Formula	Symmetry	Method	Remark	ΔE_mix vs. P4/mmm SrCaO2 and P4/mmm BaSrO2 [meV per atom]
Ba2Sr3CaO6	C2/m	r²SCAN+D3(BJ)	doubtful: the cell and its end members may not have kept one structure	1.576
BaSr3Ca2O6	C2/m	r²SCAN+D3(BJ)	doubtful: the cell and its end members may not have kept one structure	2.831